Computed values

Compound; Space group; System; Functional; Remark; Result
B1 Rb1 S3; P2₁/c, no. 14; Cl incorporated on the S sublattice, at (0.06, 0.7, 0.87) on a 4e lattice site; r2SCAN with HSE06 band edges; further charges may be stable; "(-/+) level relative to the valence band maximum 1.50 eV; (-/+) level's depth below the conduction band minimum 1.97 eV"
BaZn2(PO4)2; P21/c; Zn vacancy, site 4e at 0.43 0.07 0.71; r2SCAN with HSE06 band edges; -; "zero-phonon line for electron capture in charge state -1 3.28 eV; relaxation energy E_rel (electron capture, initial charge -1) 1.49 eV; avg. phonon energy (e⁻ capture at q = -1) 80 meV; classical energy barrier to non-radiative electron capture by the defect in charge state -1 0.54 eV; photoluminescence peak energy for radiative recombination of a conduction-band electron with the defect in charge state -1 1.79 eV; full width at half maximum of the emission band at 300 K for electron capture at charge -1 0.85 eV"
(131)-oriented Sc2 Se3 surface; C2/m, no. 12; Sc2 Se3 termination above Sc2 Se3; r2SCAN; -; mean of the two principal surface stresses (tension positive) 0.9 N/m
(010)-oriented Cu1 Ga1 S1 Te1 surface; Cc, no. 9; Ga termination above TeS; r2SCAN; -; outward relaxation of surface Ga atoms relative to the slab center -0.61 angstrom
As3 Be2 P1 Sn2; C2, no. 5; vacant As site, site 2a: 0 0.8 0; r2SCAN with HSE06 band edges; -; "(0/+) level relative to the valence band maximum 0.57 eV; (0/+) level's depth below the conduction band minimum 0.80 eV; (-/0) level relative to the valence band maximum 0.88 eV; (-/0) level's depth below the conduction band minimum 0.48 eV"
LaPdSb2; P4/nmm; neutral Sb vacancy, site 2b at 0.75 0.25 0.5, Sb-rich; r2SCAN+rVV10; -; defect formation enthalpy ΔH_f 1.40 eV
Sn1 Te3; Cmcm, no. 63; -; r2SCAN+rVV10; -; "centre-to-centre layer separation in the crystal 13.53 angstrom; closest atomic contact between neighboring layers 4.11 angstrom"
O8 Sn3 Ti1; Immm, no. 71; Al incorporated on the Sn sublattice, Wyck. 2b, frac. coords. 0 0.5 0.5; r2SCAN with HSE06 band edges; -; "number of unpaired electrons in the +1 charge state 0.00; number of unpaired electrons in the 0 charge state 1; number of unpaired electrons in the -1 charge state 0.00"
Ge7Si25; P1; N on Ge's site, site 1a at 0.87 0.37 0.75; DD-RSH-CAM; further charges may be stable; "(-/+) level relative to the valence band maximum 0.51 eV; (-/+) level's depth below the conduction band minimum 0.49 eV"
Mg6 S5 Se1; C2/m, no. 12; Cl incorporated on the S sublattice, 4g site at (0, 0.33, 0); r2SCAN with HSE06 band edges; -; "(0/+) level relative to the valence band maximum 3.52 eV; (0/+) level's depth below the conduction band minimum 0.02 eV"
Ti₀.₇₅Sc₀.₂₅B₂; P6/mmm, no. 191; random alloy; r2SCAN; -; average volume per atom 8.9 A^3/atom
Mg3Nb2O8; Cmce; Co on Mg's site, site 8e at 0.25 0.13 0.25, in the growth that favours it most; r2SCAN with HSE06 band edges; -; "charge-state +2 formation energy (E_F at the VB maximum) -2.62 eV; charge-state +1 formation energy (E_F at the VB maximum) -1.91 eV; charge-state 0 formation energy (E_F at the VB maximum) 0.33 eV; charge-state -1 formation energy (E_F at the VB maximum) 5.05 eV; charge-state -2 formation energy (E_F at the VB maximum) 10.68 eV; charge-state -3 formation energy (E_F at the VB maximum) 16.77 eV"
ZnB2O4; C2/c; (110) surface, ending in O over B, from the bulk band edges; HSE06; -; ionisation energy 8.69 eV
(110)-oriented Cl4 O2 Pu1 Rb2 surface; C2/m, no. 12; Cl termination above Rb; r2SCAN+rVV10; -; Pu magnetic moment (topmost sites, within atomic spheres) 1.63 μB
Sr4AlNbO8; P21/c; Sr vacancy, site 4e at 0.36 0.72 0.79; HSE06; -; "(2-/0) level relative to the valence band maximum 1.09 eV; (2-/0) level's depth below the conduction band minimum 3.51 eV"
C10H8N6Se2Zn; Cmce; -; HSE06; -; calculated monolayer bandgap E_g 2.80 eV